Calculated properties

| crystal | symmetry | system | method | remark | result |
|---|---|---|---|---|---|
| (11-20)-oriented Cr$_{2}$GaC surface | R-3m, #166 | 8.5 Å film | WC | - | work function Φ 3.91 eV |
| (001)-oriented PdAu$_{2}$Al$_{6}$ surface | Immm, #71 | 12.6 Å film | DFT-PBEsol | - | mean density of states in a window of roughly ±0.2 eV centred on E$_{F}$ 0.393 states/eV per atom |
| Zr$_{2}$Al$_{3}$ | Fdd2, #43 | - | DFT (LDA) | - | mean density of states in a window of roughly ±0.4 eV centred on E$_{F}$ 0.595 states/eV per atom |
| Ru2Ir3Co2 | C2/m | (100) surface, 13.0 Å film | DFT-r2SCAN | - | specific surface energy 2.52 J m-2 |
| Y$_{2}$PbTe$_{4}$ | P-1, #2 | neutral missing Te atom (4-fold site), 35-atom cell | DFT-r2SCAN | doubtful: the moment doesn't fit the electron count, so bands are partly filled on this k-mesh | total spin moment m$_{s}$ of the cell 0.987 μ_B; maximum atom-resolved spin moment 0.102 μ_B |
| MgAl$_{2}$Se$_{3}$S | Cm, #8 | - | DFT-PBEsol | - | mean electronic dielectric constant ε$_{∞}$ 5.480; long-wavelength refractive index n$_{∞}$ averaged over polarisation directions 2.341 |
| YSc$_{4}$AlN$_{6}$ | Cm, #8 | neutral missing Sc atom (site 4 of 4), 24-atom cell, from the pure elements | DFT (LDA) | doubtful: it includes the strain energy of another functional's geometry | E$_{form}$ 10.51 eV |
| V$_{2}$Ni$_{3}$ | Cmcm, #63 | - | v2-sregTM | - | mean density of states in a window of roughly ±0.2 eV centred on E$_{F}$ 0.848 states/eV per atom; spin polarisation near the Fermi level 7.89 %; maximum atom-resolved spin moment 0.582 μ_B |